Computed values

[r²SCAN + SOC] C₂H₈Br₃CdN (P2₁/c): valence-band spin splitting = 0.00 meV, k-linear spin-splitting coefficient of the valence band = 0.00 eV Å, conduction-electron spin splitting = 0.00 meV, k-linear conduction-band spin-splitting coefficient = 0.00 eV Å
[r²SCAN + SOC] C₁₅H₁₀AgN₅O₄ (P2₁): valence-band spin splitting = 0.00 meV, conduction-electron spin splitting = 2 meV